## Ga substituting for As near the interface of Al2O3 with As-terminated GaAs(001), 3.4 Å into the GaAs from interface 2, the lower As-terminated (001) face of GaAs against Al2O3, at a site bonded to 4 Ga
HISS results
remark: one site in one model; shallow levels aren't counted
preferred charge state in the p-type limit (Fermi level at the GaAs VBM): 0.00 e
stable defect charge state at E_F = E_C of GaAs: -2 e